At the r2SCAN+rVV10 level, amorphous 63SiO$_2$·37MgO (remark: a learned potential made the glass) shows a vibrational specific heat (harmonic, T = 500 K) of 1.01 J g⁻¹ K⁻¹ and a vibrational specific heat (harmonic, T = 600 K) of 1.07 J g⁻¹ K⁻¹.

According to r2SCAN+rVV10, amorphous 62TiO$_2$·38MgO (remark: a learned potential made the glass) has a vibrational specific heat (harmonic, T = 100 K) of 0.250 J g⁻¹ K⁻¹, a vibrational specific heat (harmonic, T = 150 K) of 0.419 J g⁻¹ K⁻¹, a vibrational specific heat (harmonic, T = 200 K) of 0.555 J g⁻¹ K⁻¹, a vibrational specific heat (harmonic, T = 250 K) of 0.658 J g⁻¹ K⁻¹, a vibrational specific heat (harmonic, T = 300 K) of 0.733 J g⁻¹ K⁻¹ and a vibrational specific heat (harmonic, T = 400 K) of 0.830 J g⁻¹ K⁻¹.

At the r2SCAN meta-GGA level, Co$_{77}$Fe$_{11}$B$_{12}$ metallic glass (remark: a learned potential made the glass) shows a vibrational specific heat (harmonic, T = 100 K) of 0.229 J g⁻¹ K⁻¹, a vibrational specific heat (harmonic, T = 150 K) of 0.319 J g⁻¹ K⁻¹, a vibrational specific heat (harmonic, T = 200 K) of 0.370 J g⁻¹ K⁻¹, a vibrational specific heat (harmonic, T = 250 K) of 0.400 J g⁻¹ K⁻¹, a vibrational specific heat (harmonic, T = 300 K) of 0.419 J g⁻¹ K⁻¹ and a vibrational specific heat (harmonic, T = 400 K) of 0.440 J g⁻¹ K⁻¹.

At the r2SCAN+rVV10 level, amorphous 71SnO$_2$·29ZrO$_2$ (remark: a learned potential made the glass) shows a vibrational specific heat (harmonic, T = 100 K) of 0.158 J g⁻¹ K⁻¹, a vibrational specific heat (harmonic, T = 150 K) of 0.243 J g⁻¹ K⁻¹, a vibrational specific heat (harmonic, T = 200 K) of 0.309 J g⁻¹ K⁻¹, a vibrational specific heat (harmonic, T = 250 K) of 0.359 J g⁻¹ K⁻¹, a vibrational specific heat (harmonic, T = 300 K) of 0.395 J g⁻¹ K⁻¹ and a vibrational specific heat (harmonic, T = 400 K) of 0.441 J g⁻¹ K⁻¹.

According to r2SCAN+rVV10, amorphous 33BaO·33SiO$_2$·24.2ZrO$_2$·9.9La$_2$O$_3$ (remark: a learned potential made the glass) has a vibrational specific heat (harmonic, T = 500 K) of 0.475 J g⁻¹ K⁻¹ and a vibrational specific heat (harmonic, T = 600 K) of 0.492 J g⁻¹ K⁻¹.

According to r2SCAN+rVV10, amorphous Zn74Sn26 oxide (remark: a learned potential made the glass) has a vibrational specific heat (harmonic, T = 100 K) of 0.207 J g⁻¹ K⁻¹, a vibrational specific heat (harmonic, T = 150 K) of 0.297 J g⁻¹ K⁻¹, a vibrational specific heat (harmonic, T = 200 K) of 0.365 J g⁻¹ K⁻¹, a vibrational specific heat (harmonic, T = 250 K) of 0.414 J g⁻¹ K⁻¹, a vibrational specific heat (harmonic, T = 300 K) of 0.449 J g⁻¹ K⁻¹ and a vibrational specific heat (harmonic, T = 400 K) of 0.493 J g⁻¹ K⁻¹.

According to r2SCAN+rVV10, amorphous 38.7In$_2$O$_3$·29.4Al$_2$O$_3$·18.5SnO$_2$·13.4ZnO (remark: a learned potential made the glass) has a vibrational specific heat (harmonic, T = 500 K) of 0.528 J g⁻¹ K⁻¹ and a vibrational specific heat (harmonic, T = 600 K) of 0.547 J g⁻¹ K⁻¹.

At the r2SCAN+rVV10 level, amorphous 60SnO$_2$·17.6Ga$_2$O$_3$·22.4HfO$_2$ (remark: a learned potential made the glass) shows a vibrational specific heat (harmonic, T = 100 K) of 0.151 J g⁻¹ K⁻¹, a vibrational specific heat (harmonic, T = 150 K) of 0.227 J g⁻¹ K⁻¹, a vibrational specific heat (harmonic, T = 200 K) of 0.288 J g⁻¹ K⁻¹, a vibrational specific heat (harmonic, T = 250 K) of 0.334 J g⁻¹ K⁻¹, a vibrational specific heat (harmonic, T = 300 K) of 0.368 J g⁻¹ K⁻¹ and a vibrational specific heat (harmonic, T = 400 K) of 0.411 J g⁻¹ K⁻¹.

According to r2SCAN+rVV10, a-B$_{48}$C$_8$N$_{39}$H$_5$ (3.013 g/cm3) (remark: a learned potential made the glass; the glass is under strong stress) has a vibrational specific heat (harmonic, T = 100 K) of 0.0899 J g⁻¹ K⁻¹, a vibrational specific heat (harmonic, T = 150 K) of 0.234 J g⁻¹ K⁻¹, a vibrational specific heat (harmonic, T = 200 K) of 0.416 J g⁻¹ K⁻¹, a vibrational specific heat (harmonic, T = 250 K) of 0.609 J g⁻¹ K⁻¹, a vibrational specific heat (harmonic, T = 300 K) of 0.796 J g⁻¹ K⁻¹ and a vibrational specific heat (harmonic, T = 400 K) of 1.11 J g⁻¹ K⁻¹.

According to r2SCAN+rVV10, amorphous 56.1SiO$_2$·25.9Al$_2$O$_3$·18B$_2$O$_3$ (remark: a learned potential made the glass; the cells have voids) has a vibrational specific heat (harmonic, T = 100 K) of 0.276 J g⁻¹ K⁻¹, a vibrational specific heat (harmonic, T = 150 K) of 0.436 J g⁻¹ K⁻¹, a vibrational specific heat (harmonic, T = 200 K) of 0.573 J g⁻¹ K⁻¹, a vibrational specific heat (harmonic, T = 250 K) of 0.689 J g⁻¹ K⁻¹, a vibrational specific heat (harmonic, T = 300 K) of 0.787 J g⁻¹ K⁻¹ and a vibrational specific heat (harmonic, T = 400 K) of 0.935 J g⁻¹ K⁻¹.

At the r2SCAN+rVV10 level, a-Ge$_{27}$As$_{23}$Se$_{44}$S$_6$ (remark: a learned potential made the glass) shows a vibrational specific heat (harmonic, T = 100 K) of 0.222 J g⁻¹ K⁻¹, a vibrational specific heat (harmonic, T = 150 K) of 0.272 J g⁻¹ K⁻¹, a vibrational specific heat (harmonic, T = 200 K) of 0.297 J g⁻¹ K⁻¹, a vibrational specific heat (harmonic, T = 250 K) of 0.310 J g⁻¹ K⁻¹, a vibrational specific heat (harmonic, T = 300 K) of 0.319 J g⁻¹ K⁻¹ and a vibrational specific heat (harmonic, T = 400 K) of 0.327 J g⁻¹ K⁻¹.

At the r2SCAN+rVV10 level, a-As$_{26}$Te$_{40}$Se$_{34}$ (remark: a learned potential made the glass) shows a vibrational specific heat (harmonic, T = 100 K) of 0.197 J g⁻¹ K⁻¹, a vibrational specific heat (harmonic, T = 150 K) of 0.224 J g⁻¹ K⁻¹, a vibrational specific heat (harmonic, T = 200 K) of 0.237 J g⁻¹ K⁻¹, a vibrational specific heat (harmonic, T = 250 K) of 0.243 J g⁻¹ K⁻¹, a vibrational specific heat (harmonic, T = 300 K) of 0.247 J g⁻¹ K⁻¹ and a vibrational specific heat (harmonic, T = 400 K) of 0.251 J g⁻¹ K⁻¹.

At the r2SCAN meta-GGA level, amorphous Mo52Zr36Co12 (remark: a learned potential made the glass) shows a vibrational specific heat (harmonic, T = 100 K) of 0.187 J g⁻¹ K⁻¹, a vibrational specific heat (harmonic, T = 150 K) of 0.229 J g⁻¹ K⁻¹, a vibrational specific heat (harmonic, T = 200 K) of 0.249 J g⁻¹ K⁻¹, a vibrational specific heat (harmonic, T = 250 K) of 0.259 J g⁻¹ K⁻¹, a vibrational specific heat (harmonic, T = 300 K) of 0.264 J g⁻¹ K⁻¹ and a vibrational specific heat (harmonic, T = 400 K) of 0.270 J g⁻¹ K⁻¹.

According to r2SCAN+rVV10, a-Ge$_{18}$Sb$_{20}$Se$_{62}$ (remark: a learned potential made the glass) has a vibrational specific heat (harmonic, T = 100 K) of 0.207 J g⁻¹ K⁻¹, a vibrational specific heat (harmonic, T = 150 K) of 0.243 J g⁻¹ K⁻¹, a vibrational specific heat (harmonic, T = 200 K) of 0.261 J g⁻¹ K⁻¹, a vibrational specific heat (harmonic, T = 250 K) of 0.270 J g⁻¹ K⁻¹, a vibrational specific heat (harmonic, T = 300 K) of 0.275 J g⁻¹ K⁻¹ and a vibrational specific heat (harmonic, T = 400 K) of 0.281 J g⁻¹ K⁻¹.

At the r2SCAN+rVV10 level, a-Si$_{15}$C$_{85}$ (2.808 g/cm3) (remark: a learned potential made the glass) shows a vibrational specific heat (harmonic, T = 500 K) of 1.15 J g⁻¹ K⁻¹ and a vibrational specific heat (harmonic, T = 600 K) of 1.28 J g⁻¹ K⁻¹.

At the r2SCAN+rVV10 level, amorphous 59.9ZrO$_2$·13La$_2$O$_3$·13.6HfO$_2$·13.6TiO$_2$ (remark: a learned potential made the glass) shows a vibrational specific heat (harmonic, T = 100 K) of 0.169 J g⁻¹ K⁻¹, a vibrational specific heat (harmonic, T = 150 K) of 0.256 J g⁻¹ K⁻¹, a vibrational specific heat (harmonic, T = 200 K) of 0.322 J g⁻¹ K⁻¹, a vibrational specific heat (harmonic, T = 250 K) of 0.370 J g⁻¹ K⁻¹, a vibrational specific heat (harmonic, T = 300 K) of 0.405 J g⁻¹ K⁻¹ and a vibrational specific heat (harmonic, T = 400 K) of 0.448 J g⁻¹ K⁻¹.